CdMg2Te3 (space group Cc, No. 9), point defect Bi_Te (site 1 of 3), 1 in 18 | r2SCAN+D3(BJ) | total spin moment per cell: 1 μ_B | largest single-site spin moment (m_max): 0.320 μ_B
Y4ScAs5 (space group I4/m) | r2SCAN+SOC | average DOS within approximately ±0.2 eV of the Fermi level: 0.086 states/eV per atom
ZnCaO2 (space group Pnma, No. 62), point defect Bi_Ca, 1 in 8 | LDA (remark: doubtful: it includes the strain energy of another functional's geometry) | substitution energy: 6.22 eV
Ni3Fe2Mn (space group Amm2, No. 38) | BLYP | average DOS within approximately ±0.2 eV of the Fermi level: 1.221 states/eV per atom | spin polarization near E_F: -13.96 % | largest single-site spin moment (m_max): 2.614 μ_B
(100) PtIr3 surface (space group I4/mmm, No. 139), 5.8 Å film | PBEsol | average DOS within approximately ±0.2 eV of the Fermi level: 1.373 states/eV per atom
LiTiP2O7 (lithium titanium pyrophosphate) (space group P21, No. 4), point defect V_Ti⁰, 44-atom cell | r2SCAN+rVV10 | total spin moment per cell: 0.000 μ_B | largest single-site spin moment (m_max): 0.000 μ_B
(110) AgSr2 surface (space group C2/m, No. 12), 12.0 Å film | PBEsol | surface energy γ: 0.59 J m⁻²
Mn3Zn2Ga2 (space group C2/m), (100) surface, 9.0 Å film | HSE06 | average DOS within approximately ±0.2 eV of the Fermi level: 0.374 states/eV per atom | spin polarization near E_F: -29.59 % | largest single-site spin moment (m_max): 3.977 μ_B
Ru2YGeP (space group I4mm, No. 107), point defect Ni_Ru, 1 in 10 | PBEsol | average DOS within approximately ±0.4 eV of the Fermi level: 0.420 states/eV per atom
Zn2Au2Pd (space group R-3m, No. 166) | PBEsol | formation energy per atom: -0.32 eV atom⁻¹
Pd2Ta (space group Immm, No. 71), point defect Cr_Pd, 1 in 18 | r2SCAN | spin polarization near E_F: -1.03 %
Ni2CoTi2Si4 (space group P3m1, No. 156) | PBEsol | bulk modulus B: 174 GPa
CsCeS2 (space group R-3m), (11-20) surface, 4.2 Å film | PBEsol | work function Φ: 2.38 eV
CaF2-type nickel disilicide | OFR2 | average DOS within approximately ±0.4 eV of the Fermi level: 0.308 states/eV per atom
4H-tin(IV) sulfide, point defect Cd_Sn, 1 in 18 | HSE06+D3(BJ) | substitution energy: 2.77 eV
(0001) Cu3Ni2Pt surface (space group R-3m, No. 166), 18.8 Å film | PBEsol | work function Φ: 5.18 eV